Computed values

Task: estimate the ωB97M-V//r2SCAN+rVV10 result for the reaction Ru(EtCp)* + H2 → RuH* + EtCpH on methylated amorphous SiO2 (a model of SiOCH), with 2.8 Si-CH3 and 1.4 OH per nm², carrying the product of O-H* + Ru(EtCp)(dmpd) → O-Ru(EtCp)* + Hdmpd (1.45 nm² cell) (remark: not checked against measurements; a structure isn't fully relaxed; one patch of a glass that a learned potential made; the precursor's own reaction is doubtful; the slab may have a lower form).
Answer: reaction energy from the separated reactants to the separated products 3.56 eV

Task: estimate the LAK ΔSCF on r2SCAN geometries result for a Ga atom (with a share of the trapped electrons; neighbours O at 1.89, 1.93 and 1.98 Å; nearest metal Zn at 2.56 Å; 1.68 Å from the defect) at an O vacancy (charge 0; the missing O was bonded to 1 In, 1 Ga and 2 Zn; nearest metals Zn at 1.7 Å, Zn at 1.7 Å, Ga at 1.7 Å, In at 2.4 Å and In at 3.4 Å) in a-InGaZnO4 (cooling rate 270 K/ps) (remark: not checked against measurements; a learned potential made the glass; includes a lasting rearrangement of the glass).
Answer: Ga 2p BE shift vs. mean Ga BE of the defect-free film -0.56 eV